Computed values

compound, symmetry, system, theory, remark, result
"surface of dried amorphous SiO2, with exposed Si atoms under strain and 1.4 free OH per square nanometre", -, "S atom (bonded to 3 O and C) of intact adsorbed MeSO3H, θ = 0.69 nm⁻²", r2SCAN on r2SCAN+rVV10 geometries, "one small patch, and a learned potential made the glass; the surface is metastable, as it has a lower form; at best metastable, as a reacted form is lower", "ground-state QTAIM charge of S 3.11 e; Bader charge on core-ionised S, counting the hole's positive charge 2.27 e; adsorbate Bader electron gain in the core-hole state (overstates charge transfer) 0.13"
molybdenite (MoS2), #194, "tantalum substituting for molybdenum, 2H polytype, at the measured lattice, charge -1, atom: S with 2 Mo at 2.41 Å and 1 Ta at 2.44 Å, 2.4 Å from the defect", r2SCAN meta-GGA, -, S Bader charge q (ground state) -0.72 e; S Bader charge variation ΔQ with respect to the perfect lattice -0.10 e